formula & system & theory & remark & WF [eV] & work function change relative to the unmodified surface [eV] \\
\hline
initially clean Rh(100) after adsorption of 7.0 F atoms per nm² & 1.15 nm² supercell & rev-vdW-DF2//r2SCAN+rVV10 & r2SCAN+rVV10 missed its lab check on level shifts & 6.58 & 1.20 \\